Computed values

Zn substituting for Al (site 2 of 3) in TiCu6Al6 in C2/m (1 in 12) was studied in PET-OMat-S (machine-learned potential), where its energy of substitution equals 0.37 eV. Within r²SCAN+SOC, Cd substituting for Ag in La2RuAgC in P4/mmm (1 in 6) is found to have an energy of substitution of -0.16 eV. Within OFR2, an Ag dopant on a vanadium site in rutile VO₂ in P4₂/mnm, tetragonal (site fraction 1/8) (remark: doubtful: it includes the strain energy of another functional's geometry) is found to have an energy of substitution of 6.08 eV. A Ta dopant on a Hf site in Hf₂V₃Fe in R3̄m, rhombohedral (site fraction 1/8) was studied in SOGGA, where its energy of substitution equals -0.17 eV. Within PBEsol, a Sb dopant on a Ge site in Cu₂GeSSe₂ in Cm, monoclinic (site fraction 1/5) is found to have an energy of substitution of 0.43 eV. Within PBEsol, an I dopant on a Te site (3-fold site) in Cs₂BaCd₂Te₄ in P1̄, triclinic (site fraction 1/12) (remark: doubtful) is found to have an energy of substitution of 0.29 eV. A Sb dopant on a Si site (4-fold site) in Ca₂Rh₄AlSi₃ in C222, orthorhombic (site fraction 1/9) was studied in MACE-MPA-0 (machine-learned potential), where its energy of substitution equals 0.49 eV. Within r2SCAN, a P dopant on a Te site (site 6 of 6) in Cd₃Hg₂ZnTe₆ in P1, triclinic (site fraction 1/18) (remark: doubtful) is found to have an energy of substitution of 1.44 eV. A Ru dopant on a vanadium site in palmierite-type Ba₃V₂O₈ (site fraction 1/8) was studied in r2SCAN, where its energy of substitution equals 7.63 eV. Within r2SCAN, Zr substituting for Ta in Ca2LaTaO6 in R-3 (1 in 7) (remark: doubtful) is found to have an energy of substitution of 1.87 eV. Within MACE-MPA-0 (machine-learned potential), Ge substituting for As in monazite-type LaAsO4 in P21/c (1 in 4) is found to have an energy of substitution of 0.44 eV. Within HSE06, a Pd dopant on a Zn site in ZnGeO₃ ilmenite (site fraction 1/8) (remark: doubtful: it includes the strain energy of another functional's geometry) is found to have an energy of substitution of 3.20 eV. A Se dopant on a Bi site in IrAgBi₂O₈ in P2/m, monoclinic (site fraction 1/4) was studied in HSE06 (remark: doubtful: it includes the strain energy of another functional's geometry), where its energy of substitution equals 2.07 eV. Within PBEsol, Mn substituting for Cu (6-fold site) in GdCu5 in F-43m (1 in 20) is found to have an energy of substitution of 0.79 eV. An Ag dopant on a Sn site (6-fold site) in Sn₃As₂Se₆ in P3̄, trigonal (site fraction 1/9) was studied in PBEsol, where its energy of substitution equals 0.48 eV. A Se dopant on a Te site in Pt₂Bi₃Te in P3̄, trigonal (site fraction 1/6) was studied in HSE06, where its energy of substitution equals 0.16 eV. Within HSE06, an Al dopant on a Co site in La₃CoBi in R3̄m, rhombohedral (site fraction 1/7) is found to have an energy of substitution of 1.32 eV. A W dopant on a Nb site in Nb₂Pd in Fmmm, orthorhombic (site fraction 1/18) was studied in HSE06, where its energy of substitution equals 0.42 eV. Within vdW-DF-cx, Sr substituting for Ba in BaCd2 in Imma (1 in 8) (remark: doubtful: it includes the strain energy of another functional's geometry) is found to have an energy of substitution of -0.01 eV. An Au dopant on a Pd site in LuPdAs in P31m, trigonal (site fraction 1/9) was studied in r2SCAN, where its energy of substitution equals 1.19 eV. Within PBEsol, a Ba dopant on a Sr site in Sr₂PtNiO₆ in R3̄, rhombohedral (site fraction 1/6) is found to have an energy of substitution of 0.41 eV. Within r2SCAN, a Hf dopant on a Zr site in ZrNb₃C₃ in R3m, rhombohedral (site fraction 1/4) is found to have an energy of substitution of -0.07 eV. A Ca dopant on a Hg site in tiemannite (HgSe) (site fraction 1/16) was studied in AM05 (remark: doubtful: it includes the strain energy of another functional's geometry), where its energy of substitution equals -2.79 eV. A Sn dopant on a Ge site in Sr₃GeO₅ in I4/mcm, tetragonal (site fraction 1/4) was studied in HSE06 (remark: doubtful: it includes the strain energy of another functional's geometry), where its energy of substitution equals 2.44 eV.